DFT results

## TeSe2 [P1]
r2SCAN+rVV10 shifted to the HSE06 gap results
refractive index at 589 nm (at 14° from c): 3.59
refractive index at 589 nm (at 18° from b): 5.28
refractive index at 589 nm (at 14° from a): 5.29

## LaCuSe2 [P21/c]
r2SCAN shifted to the HSE06 gap results
refractive index at 589 nm (nearly perpendicular to the bc plane): 3.18
refractive index at 589 nm (at 5° from c): 3.45
refractive index at 589 nm (along b): 3.51

## MoGaSbO6 [P42nm]
r2SCAN shifted to the HSE06 gap results
refractive index at 589 nm (across c): 2.65
refractive index at 589 nm (along c): 2.78

## PdTlF4 [C2/c]
r2SCAN shifted to the HSE06 gap results
refractive index at 589 nm (nearly perpendicular to the bc plane): 2.28
refractive index at 589 nm (at 4° from c): 2.83
refractive index at 589 nm (along b): 2.94

## Mo2Ra3O6N2 [R-3m]
r2SCAN shifted to the HSE06 gap results
refractive index at 589 nm (across c): 2.02
refractive index at 589 nm (along c): 2.26

## C9H7NaO7 [P-1]
r2SCAN+rVV10 shifted to the HSE06 gap results
refractive index at 589 nm (at 4° from b): 1.55
refractive index at 589 nm (at 28° from a): 1.82
refractive index at 589 nm (at 29° from c): 1.92

## Bi2SrBa2 [Ibam]
r2SCAN+rVV10 shifted to the HSE06 gap results
refractive index at 589 nm (along a): 4.42
refractive index at 589 nm (along b): 3.47
refractive index at 589 nm (along c): 3.77

## EuI2·2H2O [C2/c]
r2SCAN shifted to the HSE06 gap results
refractive index at 589 nm (nearly perpendicular to the ab plane): 1.79
refractive index at 589 nm (along b): 1.89
refractive index at 589 nm (at 4° from a): 1.90

## Cr5InS8 [P1]
r2SCAN shifted to the HSE06 gap results
refractive index at 589 nm (at 50° from a): 4.00
refractive index at 589 nm (at 34° from c): 4.02
refractive index at 589 nm (at 44° from a): 4.25

## Fe2Cs3S4 [Pnma]
r2SCAN+rVV10 shifted to the HSE06 gap results
refractive index at 589 nm (along a): 2.13
refractive index at 589 nm (along b): 2.45
refractive index at 589 nm (along c): 2.13

## MgH2Se2O8 [P21/c]
r2SCAN shifted to the HSE06 gap results
refractive index at 589 nm (at 5° from c): 1.64
refractive index at 589 nm (along b): 1.65
refractive index at 589 nm (nearly perpendicular to the bc plane): 1.68

## C13H12O6 [P21]
r2SCAN+rVV10 shifted to the HSE06 gap results
refractive index at 589 nm (along b): 1.61
refractive index at 589 nm (at 22° from a): 1.70
refractive index at 589 nm (at 30° from c): 1.81